DFT results

formula & symmetry & system & theory & remark & result \\
\hline
K3Ag3AsP & R3m & - & HISS & - & theoretical band gap E_g 1.94 eV \\
Ga2KF7 & Cmmm, no. 65 & - & r²SCAN & - & formation energy -2.88 eV atom⁻¹ \\
TaNbN2 & Fmmm & - & AM05 & - & atomic volume 12.5 Å³ per atom \\
CdPdNiIn & F-43m & - & GGA-PBEsol & without LO-TO splitting & highest-frequency Γ mode without LO–TO splitting 175 cm-1 \\
ordered Ge0.25Si0.75 & P3m1, no. 156 & at 2 GPa & GFN1-xTB (tight binding) & - & atomic volume 22.0 Å³ per atom \\
PtPd2Tl & C2/m & - & r²SCAN & - & density 15.29 g/cm3; mean NN distance 2.846 Å; average distance from Tl to its 12 nearest neighbors 2.866 Å \\
Mo2CaO5 & P21/m, no. 11 & +3% biaxial strain in the (100) plane & GGA-PBEsol & doubtful: it relaxed to a cell whose proportions differ from the given one's by over 8% & lowest ω_opt(Γ) (< 0 if imaginary) 30.76 cm-1 \\
Rh3Nb2Mg & P4/mmm, no. 123 & - & r²SCAN & - & lowest ω_opt(Γ) (< 0 if imaginary) 84.71 cm-1 \\
Mg5CdPt4Au2 & I4/mmm & - & r²SCAN & - & atomic volume 16.4 Å³ per atom \\
RuPSe & P21/c, no. 14 & +1.5% biaxial strain in the (001) plane & r²SCAN & - & longest P bond length in the first coordination shell 2.427 Å; out-of-plane strain ε_⊥ for the (001) orientation -0.608 % \\
TaLi7O6 & R3, no. 146 & +2.4% uniaxial strain along [0001], other dimensions held & PET-MAD-S 1.6+D3(BJ) (machine-learned potential) & - & energy relative to the unstrained structure 3.109 meV atom⁻¹; uniaxial stress (tension positive) 4.506 GPa \\
RhRbSe2 & R-3m, no. 166 & - & r²SCAN & without LO-TO splitting & highest-frequency Γ mode without LO–TO splitting 230 cm-1 \\